Compound	Space group	System	Method	Result
Sr₈CrHf₇N₁₆	C2/m	(100) surface	r²SCAN	surface energy 0.65 J/m²
BiIr₂O₆	P3̄1m	(0001) surface	r2SCAN+rVV10	work function 4.41 eV
In₃GaBi₄	P4̄3m	(100) surface	r2SCAN+rVV10	surface energy 0.46 J/m²
HgGe15Si16S48	P1	-	r2SCAN+D4	energy of formation -0.54 eV per atom
Zr₃PdGa₃	Cmcm	-	r²SCAN	volume 18.4 Å³ per atom
Mg15CdGa8P8N32	P1	(01-1) surface	r²SCAN	surface energy 1.44 J/m²
Cs₂SnTe₄	Pnma	-	HSE06	calculated band gap 1.20 eV
Hf3Pd3Al2	Cmcm	-	r²SCAN	volume 17.7 Å³ per atom
Cu₂MgSiSeS₃	Cm	-	r²SCAN	volume 19.3 Å³ per atom
BaMgO₂	R3̄m	-	r²SCAN	density 5.46 g/cm³; energy above competing phases 362 meV/atom; cohesive energy 4.86 eV/atom
Ba₄MgAg₃	Pmm2	-	r²SCAN	shear modulus 8 GPa; Young's modulus 22 GPa
Gd₂W₂O₉	P2₁/c	-	r2SCAN+U	volume 12.4 Å³ per atom